compound & space group & system & functional & remark & net spin magnetic moment per cell [Bohr magnetons] & largest local magnetic moment (spin contribution) [Bohr magnetons] \\
\hline
ordered Si0.5Ge0.5 & R-3m, No. 166 & neutral Ge vacancy (VGe), 64-atom supercell & DFT (PBEsol) & doubtful & 0.250 & 0.036 \\